compound & symmetry & system & functional & remark & result \\
\hline
Cu2FeSnSe4 & I-42m & -1% uniaxial strain along [110] & GGA-PBEsol & - & DOS near EF (about ±0.2 eV) 0.456 states/eV per atom; spin polarization near the Fermi level -44.98 %; maximum local spin moment 2.975 Bohr magnetons; strain energy per atom 0.456 meV/atom; σ_uniaxial (tensile > 0) -0.604 GPa \\
trigonal Ga4TeSe2S & P3m1, trigonal & - & vdW-DF-cx & - & calculated Eg^dir 0.541 eV \\
monoclinic SnSi4C5 & Cm, monoclinic & - & GGA-PBE & - & volume per atom 11.5 Å³ per atom \\
SnGe4Si7 & Cm & - & LDA & doubtful: the gap is so narrow that the bands may be inverted & average electron effective mass 0.39 mₑ \\
trigonal TaMoS2Se2 & P3m1, trigonal & (0001) biaxial strain, ε = +3% & PBE+D3(BJ) & - & volume per atom 20.3 Å³ per atom \\
ScTi3Al12 & P4mm & - & MACE-MPA-0 (machine-learned potential) & - & volume per atom 15.9 Å³ per atom \\
trigonal AuBiO2 & P3m1, trigonal & - & PBE+D3(BJ) & doubtful & average electron effective mass 0.69 mₑ \\
HfMoO5 & Pm & +0.75% biaxial strain in the (001) plane & PET-OMat-S+D3(BJ) (machine-learned potential) & - & volume per atom 13.8 Å³ per atom \\